compound  symmetry  system  functional  result
Hf3Ta2S5Se5  P3m1  I substituting for S (site 1 of 5), 1 in 15  OFR2  electronic density of states near the Fermi level (within about 0.4 eV) 0.323 states/eV per atom
ω-Ti  -  Rh substitutional (Rh_Ti) (11-fold site), substituted fraction x = 1/36  WC  electronic density of states near the Fermi level (within about 0.4 eV) 1.240 states/eV per atom
MgIn2CuAl3Ge2  #38  -  r2SCAN meta-GGA  electronic density of states near the Fermi level (within about 0.4 eV) 0.329 states/eV per atom; energy of mixing ΔE_mix (reference states: Mg3CuAl3Ge2 and In3CuAl3Ge2, both in space group P-62m) 15.58 meV/atom
V14MoIr  #123  neutral Ir antisite on the vanadium site (Ir_V) (site 2 of 5), 32-atom host supercell  r2SCAN+SOC  electronic density of states near the Fermi level (within about 0.4 eV) 1.133 states/eV per atom